Computed values

With PW91, we obtain for an ultrathin sheet of PtSe2 (uniaxially strained in-plane by -1.2%, normal to a shortest lattice vector) a directional harmonic mean hole mass ⟨1/mh*⟩⁻¹ of 2.220 m0.
With DFT (LDA), we obtain for 4H-SiC (-1% isotropic strain within the (11-20) plane) a directional harmonic mean hole mass ⟨1/mh*⟩⁻¹ of 0.654 m0, a strain energy Es of 3.530 meV/atom and a mean in-plane stress σ∥ (positive = tensile) of -5.611 GPa. As measured, unstrained SiC (4H, P63mc) has a hole mass of 1 m_e (density-of-states).
Calculations on tetragonal BaSrHf2O6 (P4/mmm, no. 123) with DFT-PBEsol (remark: doubtful) yield a directional harmonic mean hole mass ⟨1/mh*⟩⁻¹ of 1.203 m0.
With DFT-PBEsol, we obtain for rhombohedral GaScO3 (R-3c, no. 167) a directional harmonic mean hole mass ⟨1/mh*⟩⁻¹ of 0.898 m0, a polycrystalline shear modulus in the Voigt-Reuss-Hill approximation of 70.56 GPa, an E_VRH of 184.0 GPa, an elastic modulus C11 of 310.3 GPa and an elastic modulus C12 of 158.3 GPa.
Calculations on orthorhombic In2AlP2Sb (Imm2, no. 44) (uniaxial [001] strain of +2%, laterally clamped) with DFT-r2SCAN yield a directional harmonic mean hole mass ⟨1/mh*⟩⁻¹ of 0.149 m0, a strain energy Es of 3.050 meV/atom and an applied uniaxial stress (σ > 0 for tension) of 1.833 GPa.
Calculations on tetragonal Pb2HfSnO6 (I4mm, no. 107) with AM05 (remark: doubtful) yield a directional harmonic mean hole mass ⟨1/mh*⟩⁻¹ of 0.655 m0.
Calculations on LaAgO2 (R-3m) with DFT (LDA) yield a directional harmonic mean hole mass ⟨1/mh*⟩⁻¹ of 1.233 m0.
With DFT-PBE, we obtain for rhombohedral BaAl2ZrO6 (R32, no. 155) a directional harmonic mean hole mass ⟨1/mh*⟩⁻¹ of 1.063 m0.
With DFT-PBEsol, we obtain for rhombohedral CaZnTe2 (R-3m, no. 166) (remark: doubtful: the gap is so narrow that the bands may be inverted) a directional harmonic mean hole mass ⟨1/mh*⟩⁻¹ of 0.332 m0.
With DFT-PBEsol, we obtain for tetragonal InGaPAs (P-4m2, no. 115) (+1.5% isotropic strain within the (001) plane) a directional harmonic mean hole mass ⟨1/mh*⟩⁻¹ of 0.068 m0, a strain energy Es of 3.137 meV/atom and a mean in-plane stress σ∥ (positive = tensile) of 1.422 GPa.
Calculations on trigonal HfSn2S5Se (P3m1, no. 156) with DFT (LDA) yield a directional harmonic mean hole mass ⟨1/mh*⟩⁻¹ of 0.536 m0.
With DFT (LDA), we obtain for monoclinic InGaAlAs3 (Cm, no. 8) a directional harmonic mean hole mass ⟨1/mh*⟩⁻¹ of 0.097 m0.
With DFT-PBE, we obtain for Mg3ZnO4 (Cmmm) (remark: doubtful) a directional harmonic mean hole mass ⟨1/mh*⟩⁻¹ of 1.512 m0.
With revPBE, we obtain for orthorhombic Ga2AlAs3 (Imm2, no. 44) a directional harmonic mean hole mass ⟨1/mh*⟩⁻¹ of 0.145 m0.
Calculations on trigonal InBN2 (P3m1, no. 156) with vdW-DF yield a directional harmonic mean hole mass ⟨1/mh*⟩⁻¹ of 0.320 m0.
Calculations on orthorhombic ordered Hf0.5Ti0.5O2 (Pmmm, no. 47) (uniaxial [100] strain of -3.6%, laterally clamped) with DFT-PBEsol yield a directional harmonic mean hole mass ⟨1/mh*⟩⁻¹ of 2.617 m0, a strain energy Es of 24.35 meV/atom and an applied uniaxial stress (σ > 0 for tension) of -19.12 GPa.